Computed values

[r²SCAN+rVV10] Ba3Th2Ge3 (P63/mcm), (0001) surface: surface energy γ = 0.69 J/m²
[r²SCAN] lanthanum dysprosium oxide (LaDyO3) (Pnma), (001) surface: surface energy γ = 1.23 J/m²
[r²SCAN] Na3AgAl4O8(101) (P-4): surface energy γ = 1.39 J/m²
[r²SCAN] Ba2RuTaO6(110) (Fm-3m): surface energy γ = 1.33 J/m²
[r²SCAN] MgZn2Be2Te5(12-3) (C2): surface energy γ = 0.35 J/m²
[r²SCAN] Ba2AgSi3(112) (Fddd): surface energy γ = 0.74 J/m²
[r²SCAN] MgRh2Ga(110) (Fm-3m): surface energy γ = 1.82 J/m²
[r²SCAN] Pt3Te8(11-20) (R-3): surface energy γ = 0.28 J/m²
[r²SCAN+rVV10] Sr2C3 (C2/m), (010) surface: surface energy γ = 0.74 J/m²
[r²SCAN] BeGeAs2(120) (Pna2_1): surface energy γ = 0.80 J/m²
[r²SCAN] Pt4Cu2ZnAl(112) (P4/mmm): surface energy γ = 1.65 J/m²
[r²SCAN+U+rVV10] CuGa2O4 (P21/m), (110) surface: surface energy γ = 1.45 J/m²
[PBEsol] TiNbAl2(101) (I4/mmm): surface energy γ = 2.28 J/m²
[r²SCAN+rVV10] ThNi3(01-15) (R-3m), non-spin-polarized: surface energy γ = 1.93 J/m²
[r²SCAN] Mg46N31H3(-111) (P1): surface energy γ = 1.11 J/m²
[r²SCAN] Cu9Ta8O24 (C2/m), (112) surface: surface energy γ = 0.79 J/m²
[r²SCAN] BeIn2S4(103) (I-4): surface energy γ = 0.66 J/m²
[r²SCAN] CuInSi2P4(110) (I-4) (remark: may be polar): surface energy γ = 0.99 J/m²
[r²SCAN] Pt5Al3(010) (Cmmm): surface energy γ = 1.87 J/m²
[r²SCAN] Ag2MgHf3Se8(11-23) (R-3m): surface energy γ = 0.53 J/m²
[r²SCAN] Be4GeAs4(110) (P-43m) (remark: perhaps lowered by a distortion): surface energy γ = 0.58 J/m²
[r²SCAN] Zr2CrAl3(12-32) (R-3m): surface energy γ = 1.89 J/m²
[r²SCAN+rVV10] MgZnSn2As4(101) (I-4) (remark: may be polar): surface energy γ = 0.92 J/m²
[r²SCAN+rVV10] Ag2HgSnSe2S2(20-1) (C2) (remark: perhaps lowered by a distortion): surface energy γ = 0.43 J/m²